Calculated properties

Formula	Symmetry	Case	Theory	Remark	Result
non-polar orthorhombic (Pbcn) HfO2 with Sc on 6.25% of the cation sites and compensating vacancies on 1.56% of the O sites	-	clamped to the polar phase's (001) plane at -2% biaxial strain, in its own lowest orientation, one quasi-random Hf30Sc2O63 cell	HSE06 on r2SCAN+rVV10 geometries	not checked against measurements	calculated energy band gap (counting any defect levels) 5.41 eV
ZnSe (F-43m) at a substitutional As doping level of 3.4×10²⁰ cm⁻³ (Se-site dopant fraction x = 1.56%)	-	periodic array of neutral dopants, at the undoped r2SCAN lattice, no spin-orbit coupling	r2SCAN	not checked against measurements; its carriers are neither clearly free nor bound	valence-band velocity renormalisation factor relative to the pristine band, unfolded, at one hole per dopant 0.77; retained unfolding weight (valence band, at the level for 1 hole per dopant) 55 %; atom-projected As fraction of the valence band at E_F for a hole density equal to the dopant density 15 %; percentage of valence-band character on the replaced atom in the pristine host at the Fermi energy set by one hole per dopant 1.2 %
substitutional lanthanum (La_Al) near the interface in an amorphous Al₂O₃-on-InGaZnO₄ stack, both layers amorphous	-	1.1 Å into the amorphous Al2O3 from interface 1	TASK	one site in one model; shallow levels aren't counted; includes a wider rearrangement of the stack	charge state stable throughout the band gap of amorphous InGaZnO₄ 0.00 e
In on As's site near the interface of HfO2 on In-terminated InAs(001)	-	1.1 Å into the InAs from interface 2, the lower cation-terminated (001) face of InAs against HfO2, at a site bonded to 4 In	HSE06	one site in one model; one charge is only metastable; includes a wider rearrangement of the stack; not converged with the cell's size; this method missed its lab check	+4/+2 trap level above the valence band edge of amorphous HfO₂ 2.51 eV; CTL (+4/+2) depth below the a-HfO₂ CBM 3.04 eV; +3/+2 CTL relative to the InAs VBM -0.10 eV; (+3/+2) charge transition level below the CBM of InAs 0.34 eV; +3/+2 trap level above the valence band edge of amorphous HfO₂ 2.05 eV; CTL (+3/+2) depth below the a-HfO₂ CBM 3.51 eV
amorphous SiO₂ surface carrying 4.1 × 10¹⁴ OH/cm²	-	band of the O-H stretch of hydrogen-bonded OH bonded to Si (the higher in wavenumber of 2 such; one mode per cell) at the reacting site after the step O-H* + O-Ru(C5H5)* → (O)2Ru* + CpH (earlier: RuCp2 binds at O-H and loses Cp as CpH), 1.5 nm² cell	PBEsol	not checked against measurements; one small patch, and a learned potential made the glass; the product may have lower forms	surface-normal component of the infrared intensity per cell 1.4 km/mol
bare NiSi(010), in the setting Pnma, whose b is the shortest axis	-	surface Si atom (bonded to 4 Ni and Si, and to Si of the adsorbate; 0.2 Å above the adsorbate-free surface's top heavy atom) beside reacted SiMe3(NHSiMe3) (split into C3H9Si (on Si) and C3H10NSi (on Si)), coverage 0.44 per nm²	r2SCAN+rVV10	the thin slab distorts; the surface is metastable, as it has a lower form; other products may be lower	d_min(Si–Ni) 2.29 Å; Si-Ni bond length (max) 2.46 Å; interatomic distance between bonded Si atoms 2.49 Å; Si–Si bond length to the adsorbate 2.37 Å
gas-phase ligand exchange between BH(CH₃)₂ and AlH₃ to form BH₂CH₃ and AlH₂(CH₃)	-	-	collision-limit rate theory on CCSD(T)//ωB97X-D3(BJ)	not checked against measurements; no saddle was found, and the real rate may be far lower; the pair may be trapped as a complex	base-10 logarithm of an upper limit to the limiting high-pressure rate constant k_∞ in cm³ molecule⁻¹ s⁻¹ at 100 °C -9.7; base-10 logarithm of an upper limit to the limiting high-pressure rate constant k_∞ in cm³ molecule⁻¹ s⁻¹ at 200 °C -9.5; base-10 logarithm of an upper limit to the limiting high-pressure rate constant k_∞ in cm³ molecule⁻¹ s⁻¹ at 300 °C -9.4; base-10 logarithm of an upper limit to the limiting high-pressure rate constant k_∞ in cm³ molecule⁻¹ s⁻¹ at 400 °C -9.3
diamond cubic Si	Fd-3m	In on Si's site next to interstitial Co, charge 0, spin 1, about C3v symmetry, nucleus: Si with 4 Si at 2.35 to 2.36 Å, 4.51 Å from the atom with the most spin, mean of 3 alike	HSE06	the isotropic part lacks core polarization	isotropic hyperfine constant a(²⁹Si) -3.45 MHz; b(²⁹Si) (A∥ = a + 2b) -0.41 MHz